Calculated properties

crystal	system	method	remark	result
GaP(110) at zero adsorbate coverage	etch step (*Br)2(*PH)GaBr → the surface without it + GaBr3(g) (GaBr3 leaving; once the site has reacted with 3 HBr), lateral cell area of 1.25 nm²	HSE06-D3(BJ)//r2SCAN+rVV10	not checked against measurements; no saddle was found	activation energy 1.84 eV
GaAs(110) surface, no adsorbates or surface termination groups	reaction NH3 → NH2* + H* (dissociative adsorption), 1.35 nm² slab cell	HSE06-D3(BJ)//r2SCAN+rVV10	r2SCAN+rVV10 missed its lab check on barriers	activation barrier relative to the adsorbed state 2.19 eV; transition-state energy relative to the separated reactants 0.84 eV; reverse reaction barrier 0.57 eV
low-cristobalite SiO2(101) with 4.9 NH2 per square nanometre	etch step (*O)SiF3 + HF(g) + NH3(g) → *OH + NH3(g) + SiF4(g) (HF breaking the last Si-O back bond, with NH3 as the proton's relay; once the site has reacted with 2 HF), periodic slab with a lateral area of 1.63 nm²	rev-vdW-DF2//r2SCAN+rVV10	r2SCAN+rVV10 missed its lab check on barriers; the surface is metastable, as it has a lower form	activation energy relative to an intermediate 0.66 eV; transition-state energy relative to the separated reactants -0.78 eV; energy barrier for the reverse reaction, starting from an intermediate 0.66 eV
amorphous Si3N4 functionalized with NH2 (4.3/nm²) and NH (4.3/nm²)	etch step (*N)Si(OH)3 + H2O(g) + H2O(g) → *NH + H2O(g) + Si(OH)4(g) (H2O breaking the last Si-N back bond, with a second H2O as the proton's relay; once the site has reacted with 2 H2O), Si site with initial Si-O bond lengths of 1.63, 1.64 and 1.64 Å and Si-N of 1.71 Å, cleavage of the 1.71 Å bond, 1.16 nm² surface cell	HSE06-D3(BJ)//r2SCAN+rVV10	r2SCAN+rVV10 missed its lab check on barriers; its edge-sharing tetrahedra may be unusually reactive; one patch of a glass that a learned potential made; one site of one small amorphous model; the surface is metastable, as it has a lower form	activation barrier relative to the adsorbed reactants 1.86 eV; transition-state energy relative to the separated reactants 0.66 eV; E(TS) − E(adsorbed products) 1.74 eV; overall activation energy (maximum energy rise from any state to any later state, desorption included) 1.87 eV
hydroxylated α-Al2O3(0001), with 15.3 bridging OH per nm²	reaction O-H* + B(NMe2)3 → O-B(NMe2)2* + HNMe2 (first ligand exchange), 1.37 nm² cell	RPBE//r2SCAN+rVV10	r2SCAN+rVV10 missed its lab check on barriers	energy barrier relative to the adsorbed reactants 2.54 eV; transition-state energy relative to the separated reactants 3.19 eV; E(TS) − E(adsorbed products) 1.57 eV; overall activation energy (maximum energy increase from any state to any later state, including desorption) 3.19 eV
hydroxylated wurtzite ZnO(0001), with 5.6 bridging OH per nm²	reaction O-Sn(NMe2)3* + H2O → O-Sn(NMe2)2(OH)* + HNMe2 (co-reactant's ligand exchange; following O-H* + Sn(NMe2)4 → O-Sn(NMe2)3* + HNMe2; the grafted Sn is bonded to one O and one OH of the surface), 1.08 nm² cell	HSE06-D3(BJ)//r2SCAN+rVV10	r2SCAN+rVV10 missed its lab check on barriers; a higher saddle may lie on the way; the barrier may be largely the molecule's release from another site; the polar slab has an unscreened field	activation barrier relative to the adsorbed state 1.35 eV; transition-state energy relative to the separated reactants 0.07 eV; reverse activation barrier measured from the adsorbed final state 1.15 eV
MoS2 monolayer missing one top S in every 16	etch step SF4(g) → F (on 3 Mo) + SF3 (near the surface, with no covalent bond to it) (SF4 breaking its S-F bond), periodic slab with a lateral area of 1.40 nm²	RPBE//r2SCAN+rVV10	not checked against measurements; the path was followed in a higher electronic state	activation barrier relative to the adsorbed reactants 1.22 eV; transition-state energy relative to the separated reactants 1.40 eV; activation energy of the reverse reaction 1.28 eV; largest energy rise from any state to a later one on the reaction profile (overall barrier) 1.40 eV
clean (110) surface of Ta	reaction Et* + H* → C2H6 (ligand's removal by adsorbed hydrogen; following C2H6 → Et* + H*), 1.23 nm² slab cell	r2SCAN+rVV10	not checked against measurements	activation energy 1.94 eV; reverse activation barrier measured from the adsorbed final state 0.38 eV
AlN(0001) with three F for every four top Al atoms	ligand transfer F* + BCl3 → Cl* + BFCl2, which hands Cl to a top Al atom (originally bonded to 3 N and 3 F), lateral cell area of 1.33 nm²	ωB97M-V//r2SCAN+rVV10	r2SCAN+rVV10 missed its lab check on barriers; a higher saddle may lie on the way; the polar slab has an unscreened field	activation barrier relative to the adsorbed state 0.47 eV; transition-state energy relative to the separated reactants -1.68 eV; reverse reaction barrier with the products still adsorbed 0.71 eV
H-terminated Ge(100)-(2×1) (one H per dimer atom)	etch step (*Ge)2(*GeH)Ge• + NF3(g) → (*Ge)2(*GeH)GeF + NF2(g) (the dangling bond taking F from NF3), periodic slab with a lateral area of 1.28 nm²	r2SCAN+rVV10	this method missed its lab check on barriers; semilocal DFT tends to lower or remove radicals' barriers	activation barrier relative to the adsorbed reactants 0.18 eV; transition-state energy relative to the separated reactants 0.02 eV; E(TS) − E(adsorbed products) 2.46 eV; overall activation energy (maximum energy rise from any state to any later state, desorption included) 0.18 eV
TiN(111), with a full layer of NH in the places of the next N	reaction N-H* + WF6 → N-WF5* + HF (first ligand exchange), 0.93 nm² slab cell	rev-vdW-DF2//r2SCAN+rVV10	r2SCAN+rVV10 missed its lab check on barriers; a higher saddle may lie on the way; a lower path may exist	activation barrier relative to the adsorbed state 1.62 eV; transition-state energy relative to the separated reactants 0.64 eV
otherwise Cl-covered Si(001)-2×1	reaction Si3H8(g) → Si3H7* + H* (dissociative adsorption) at the two atoms of one dimer (bare Si and bare Si), 2.36 nm² cell	HSE06-D3(BJ)//r2SCAN+rVV10 with a ωB97M-V cluster correction	r2SCAN+rVV10 missed its lab check on barriers	energy barrier relative to the adsorbed reactants 0.36 eV; transition-state energy relative to the separated reactants -0.47 eV; reverse barrier height 2.11 eV; maximum cumulative rise in energy from any state to a later one on the reaction profile, net of any dips 0.36 eV
Si0.5Ge0.5(100)-(2×1), with one H on each dimer atom	etch step (*Si)Ge(OH)3 + H2O(g) + H2O(g) → *SiH + Ge(OH)4(g) + H2O(g) (H2O breaking the last Ge-Si back bond, with a second H2O as the proton's relay; once the site has reacted with 2 H2O), at the Ge that starts bonded to O at 1.78, O at 1.79, O at 1.80 and Si at 2.40 Å, whose 2.40 Å bond breaks, 1.22 nm² cell	HSE06-D3(BJ)//r2SCAN+rVV10 with a ωB97M-V cluster correction	r2SCAN+rVV10 missed its lab check on barriers; one random arrangement of the alloy; the relay never takes the proton	activation barrier relative to the adsorbed reactants 2.09 eV; transition-state energy relative to the separated reactants 1.20 eV
InP(110) at zero adsorbate coverage	etch step CF4(g) → CF3 (on 1 P) + F (on 1 In) (CF4 breaking its C-F bond), lateral cell area of 1.47 nm²	HSE06-D3(BJ)//r2SCAN+rVV10	not checked against measurements	activation barrier relative to the adsorbed state 2.84 eV; transition-state energy relative to the separated reactants 2.65 eV; E_a,rev 2.99 eV; effective activation energy E_a,eff (largest uphill climb from any state to a later one) 2.84 eV
C(100)-(2×1):H diamond, singly H-terminated dimer atoms	etch step H(g) → H (on its neighbour C), with the surface's C-C parted (the first reaction of H• near the C-C back bond of (*C)2(*CH)CH), lateral cell area of 1.01 nm²	ωB97M-V//r2SCAN+rVV10 with a CCSD(T) cluster correction	this method missed its lab check on barriers; another bond may react more easily; semilocal DFT tends to lower or remove radicals' barriers	activation barrier relative to the adsorbed state 1.68 eV; transition-state energy relative to the separated reactants 1.68 eV; E_a,rev 0.88 eV; effective activation energy E_a,eff (largest uphill climb from any state to a later one) 1.68 eV
MgF2(110)	ligand transfer F* + Ga(CH3)3 → CH3* + GaF(CH3)2, which hands CH3 to a top Mg atom (originally bonded to 5 F), lateral cell area of 1.58 nm²	rev-vdW-DF2//r2SCAN+rVV10	r2SCAN+rVV10 missed its lab check on barriers; a lower path may exist; no saddle was found; the ligand ends on another atom	activation barrier relative to the adsorbed state 2.36 eV
clean Ge(001)-(2×1) apart from the reaction site	reaction CH3* + H* → CH4(g) (recombinative desorption) at the two atoms of one dimer (Ge-CH3 and Sn-H), 2.56 nm² slab cell	r2SCAN+rVV10	this method missed its lab check on barriers; the surface rearranged as it relaxed	activation energy 1.81 eV; reverse activation barrier measured from the adsorbed final state 1.49 eV
bare (001) surface of monoclinic WO3	reaction AlMe3 → AlMe2* + Me* (dissociative adsorption), 1.08 nm² slab cell	r2SCAN+rVV10	this method missed its lab check on barriers; charge probably enters the slab's conduction band, so it's sensitive to the k-mesh and method	activation barrier relative to the adsorbed state 0.62 eV; maximum uphill energy along the reaction pathway, from any state to any later one 0.62 eV
bare β-Ga2O3(010) slab	etch step *Ga + *OH + HBr(g) → *Ga-Br + H2O(g) (HBr turning OH into H2O; once the site has reacted with 1 HBr), periodic slab with a lateral area of 1.37 nm²	RPBE//r2SCAN+rVV10	not checked against measurements; a barrierless path may exist; the barrier may be largely the molecule's release from another site; the surface is metastable, as it has a lower form	activation barrier relative to the adsorbed reactants 0.41 eV; transition-state energy relative to the separated reactants 0.34 eV; E(TS) − E(adsorbed products) 0.97 eV
hydroxylated monoclinic HfO2(001), with 7.6 bridging OH per nm²	reaction O-H* + MgCp2 → O-Mg(C5H5)* + CpH (first ligand exchange), 1.06 nm² cell	ωB97M-V//r2SCAN+rVV10	r2SCAN+rVV10 missed its lab check on barriers; a higher saddle may lie on the way	activation barrier relative to the adsorbed state 0.51 eV; transition-state energy relative to the separated reactants -0.74 eV; reverse activation barrier measured from the adsorbed final state 0.95 eV
amorphous La2Si2O7	reaction Si-O + HF → Si-F + H-O of one molecule with one Si-O bond, mean over 2 typical bonds	rev-vdW-DF2 on r2SCAN+rVV10 geometries	barely checked against measurements; a learned potential made the glass; probably about 0.2 eV too low, to judge by coupled cluster on molecules; the search is unsure in glasses with a metal; many such bonds gave no path; the molecule may have easier ways to react; at some sites the attacked bond doesn't fully break; includes the molecule's move from another atom, where it may react more easily	reaction barrier measured from the molecule's most stable state beside the bond 0.83 eV
otherwise unpassivated InSb(110) surface	reaction H2(g) + Cl* → H* + HCl(g) (exchange with a surface group; the molecule's H atom bonds to the surface group's Cl atom, and the rest of the molecule stays on the surface) at a surface In atom, neighbouring Sb capped by H, 1.80 nm² simulation cell	r2SCAN+rVV10	not checked against measurements	activation barrier relative to the adsorbed state 1.01 eV; transition-state energy relative to the separated reactants 0.92 eV; reverse activation barrier measured from the adsorbed final state 0.11 eV; overall activation energy, largest rise from any state to a later one, with desorption included 1.40 eV
GaN(0001) with every outermost Ga singly capped (NH2:NH3 = 3:1)	etch step *Ga + *NH2 + HI(g) → *Ga-I + NH3(g) (HI turning NH2 into NH3), lateral cell area of 1.05 nm²	r2SCAN+rVV10	not checked against measurements; a higher saddle may lie on the way; the polar slab has an unscreened field; the saddle covers only a later part of the step; the saddle may be that of another motion	forward activation energy, relative to the initial state (IS) 1.10 eV; transition-state energy relative to the separated reactants -0.07 eV
ZnF2(110) with one added ZnF2 unit	ligand transfer F* + BCl3 → Cl* + BFCl2, which hands Cl to the added Zn atom (originally bonded to 5 F), 1.65 nm² cell	rev-vdW-DF2//r2SCAN+rVV10	r2SCAN+rVV10 missed its lab check on barriers	activation barrier relative to the adsorbed state 0.11 eV; transition-state energy relative to the separated reactants -1.23 eV; reverse reaction barrier with the products still adsorbed 0.13 eV